Calculated properties

| Compound | Symmetry | Case | Functional | Remark | Result |
|---|---|---|---|---|---|
| LaAgF₄ | P4/mmm | (101) surface plane, d_slab = 9.9 Å | HISS | doubtful: it includes the strain energy of another functional's geometry | surface energy γ 0.4 J/m2 |
| KLa₂TaO₆ | C2/m | neutral vacancy on the oxygen sublattice (site 4 of 4), cell size N_atoms = 40 | HSE | - | computed largest spacing between adjacent energy levels near the Fermi level 3.481 eV; computed ε(lowest unoccupied) − ε(highest occupied) 1.673 eV |
| AlSiTe | C2/m | - | rev-vdW-DF2 | - | isotropic shear modulus μ (Hill approximation) 22.01 GPa; Young's modulus (Voigt–Reuss–Hill average) 54.00 GPa; polycrystalline Poisson's ratio ν (Hill average) 0.227 |
| AlB2-type vanadium diboride | - | chromium replacing vanadium, sublattice concentration 1/8 | GGA-PBEsol | - | DOS within ~0.4 eV of E_F 0.403 states/eV per atom |